DFT results

With HSE06 on r2SCAN geometries, we obtain for a Zn atom (bonded to 4 O at 1.91 to 2.06 Å) in amorphous In-Zn-O with In:Zn = 1:3 (defect-free, melt-quenched sample 3) (remark: such values missed their lab check; a learned potential made the glass) a quadrupole coupling C_Q of ⁶⁷Zn of 19.0 MHz. With DFT (r2SCAN), we obtain for ZrO2 with the monoclinic P21/c structure and 6.25% cationic substitution by Ge (epitaxial constraint: polar phase (111), biaxial strain +3%, orientation of lowest energy for this phase, 1 SQS, Zr30Ge2O64) (remark: not checked against measurements) a mean static permittivity (at fixed strain) of 21.8, a static permittivity normal to the film (at fixed strain, with its long axis at about 55° to the film's normal, its twofold axis at about 55° to the film's normal and the normal within its obtuse angle) of 21.4, a mean optical permittivity of 4.93, a lowest principal static permittivity (at fixed strain) of 17.6, a middle principal static permittivity (at fixed strain) of 22.6 and a highest principal static permittivity (at fixed strain) of 25.2. With hybrid DFT (HSE06), we obtain for a complex of a carbon-for-silicon substitution and a missing nitrogen atom (C(Si)–v(N)) in β-N4Si3 (charge 0, spin 1/2, on the N site with 3 Si at a mean 1.73 Å, about Cs symmetry, nucleus: Si with 4 N at 1.72 to 1.78 Å, 2.83 Å from the atom with the most spin, mean of 2 alike) a net spin on the atom (in its Voronoi cell) of 0.012 electrons, a net s spin on the atom (in its PAW sphere) of 0.002 electrons, a net p spin on the atom (in its PAW sphere) of 0.003 electrons and a net d spin on the atom (in its PAW sphere) of 0.002 electrons. With rev-vdW-DF2//r2SCAN+rVV10, we obtain for AlMe3 adsorbed on hydroxylated anatase TiO2(001), with 4.7 terminal OH per nm² (molecularly adsorbed at 0.78 per nm²) (remark: not checked against measurements; the real surface's reconstruction is left out; at best metastable, as a reacted form is lower in r2SCAN+rVV10) an adsorption energy (against half a free Al2Me6 molecule) of -0.72 eV. With TASK on r2SCAN geometries, we obtain for Nb-doped SnO2 (P42/mnm, 2.08% of Sn sites substituted, 5.7×10²⁰ cm⁻³) (non-SOC calculation, ordered array of neutral impurities, host at its undoped r2SCAN lattice constants) (remark: not checked against measurements; dopant states pin the Fermi level, so the carrier count is an estimate) a Fermi level above the conduction band edge of 0.656 eV. Calculations on the gas-phase dissociative electron attachment e⁻ + TiCl3(OEt) → TiCl3 + OEt⁻ with PBE0-D3(BJ)//ωB97X-D3(BJ) (remark: not checked against measurements) yield a thermochemical threshold energy at 0 K of 2.43 eV. Calculations on CrO2Cl2 adsorbed on α-cristobalite SiO2(101) with 4.9 single silanols per nm² (coverage 0.61 per nm², intact) with HSE06-D3//r2SCAN+rVV10 (remark: the same calculation in r2SCAN+rVV10 missed its lab check) yield an adsorption energy (negative if bound) of -0.54 eV. With RPBE//rev-vdW-DF2, we obtain for the elementary step NH3(ads) + I(ads) → NH2(ads) + HI(ads) on the Si-terminated (111) surface of NiSi2 (remark: a lower minimum lies just before the saddle; the top lies below the separated reactants or products) an activation barrier from the separately adsorbed reactants of 1.04 eV.